## TiZrTa2N4 in No. 65, at the lattice parameters of Hf2ZrTiN4
GGA-PBEsol results
remark: doubtful: the k-mesh, or the interpolation on it, may be too coarse
DOS near EF (about ±0.2 eV): 0.400 states/eV per atom

## GaAlZr4 in No. 97
PET-OMAD-S (machine-learned potential) results
cell volume per atom: 20 Å^3/atom

## Li3H3As2 in No. 6
LDA results
average electronic part of the relative permittivity: 5.010
long-wavelength index of refraction (isotropic average): 2.238

## TeO3 in No. 182
revPBE0 results
theoretical minimum vertical band gap: 2.833 eV